Calculated properties

Formula; System; Method; Remark; Bader charge of the reacting Si atom at the transition state [e]; Bader charge of the reacting O atom at the transition state [e]; Bader charge of the reacting F atom at the transition state [e]; Bader charge of the reacting H atom at the transition state [e]
hydroxylated α-quartz SiO2(0001) (9.7 geminal silanols/nm²); etch step (*O)2SiF(OH) + HF(g) → (*O)2SiF2 + H2O(g) (HF replacing OH), simulation box with 1.44 nm² in-plane area; r²SCAN+rVV10; charges from the smooth valence density; 3.27; -1.47; -0.80; 0.70